Simulation summary

Zn6RhNiSr2 [Fm-3m] by r²SCAN => N_4d(EF) of Sr in states/(eV·Sr atom) 0.55, N_3d(EF) of Ni in states/(eV·Ni atom) 0.30, N_4d(EF) of Rh in states/(eV·Rh atom) 0.26, N_3d(EF) of Zn in states/(eV·Zn atom) 0.005
Sc8MnZn2 [C2/m] by r²SCAN => modulus of rigidity 30.6 GPa, modulus of elasticity in tension 79.0 GPa, lateral contraction ratio ν 0.29, density 3.84 g/cm³, K 62.2 GPa, universal anisotropy index A^U 1.2
Sn6PdRh [C2/m] by r²SCAN => N_4d(EF) of Rh in states/(eV·Rh atom) 0.32, N_4d(EF) of Pd in states/(eV·Pd atom) 0.15, N_5s(EF) of Sn in states/(eV·Sn atom) 0.058, N_5p(EF) of Sn in states/(eV·Sn atom) 0.21
CuNiZr [Cmcm] by r²SCAN => ratio of absorption cross-section to particle volume for a small sphere suspended in water at wavelengths of 400 to 700 nm 15 μm²/μm³, ratio of absorption cross-section to particle volume for a small sphere suspended in water at wavelengths of 700 to 1350 nm 5.3 μm²/μm³
Pu3Li4SbS8 [R-3m] by r²SCAN => atomic volume 21 Å3/atom
FeCrSb [F-43m] by r²SCAN => enthalpy of formation 0.1 eV/atom
V3Br8 [R-3m] by r2SCAN+U+rVV10 => N_3d(EF) of V in states/(eV·V atom) 1.61, N_4p(EF) of Br in states/(eV·Br atom) 0.18
Pt7TaSr2P3 [I-4m2] by r²SCAN => DOS at the Fermi level 0.47 per eV per atom